DFT results

lithium orthogermanate (C2) | r²SCAN+rVV10 | crystallographic density D_x 3.17 g/cm3 | decomposition energy ΔE_d (compound minus competing phases) 48 meV/atom | E_coh per atom 4.57 eV/atom
Cs2SrCaBr6 (C2/m) | optB86b-vdW | crystallographic density D_x 3.97 g/cm3 | decomposition energy ΔE_d (compound minus competing phases) 6 meV/atom
Na2BeB2O5 (C2/c) | DFT-r2SCAN | crystallographic density D_x 2.53 g/cm3 | decomposition energy ΔE_d (compound minus competing phases) -14 meV/atom | E_coh per atom 5.81 eV/atom
LiTl3SiS4 (R3m) | DFT-PBE | crystallographic density D_x 5.26 g/cm3 | decomposition energy ΔE_d (compound minus competing phases) 96 meV/atom | E_coh per atom 3.32 eV/atom